First-principles data

Crystal	Case	Method	Remark	¹¹⁵In quadrupole coupling C_Q (eQV_zz/h) [MHz]
low-density amorphous structure of InGaZnO4 at 5.24 grams per cubic centimetre	In atom (bonded to 6 O; to 5 O without the defect; 3.79 Å from the defect) at an O vacancy holding two H (charge 0; as two H on metals; the missing O was bonded to 2 Ga and 1 Zn; nearest metals Ga at 1.9 Å, Zn at 2.1 Å, Ga at 2.2 Å, In at 3.4 Å and Ga at 3.7 Å)	LAK on r²SCAN geometries	such values missed their lab check, which had only other elements; a learned potential made the glass	219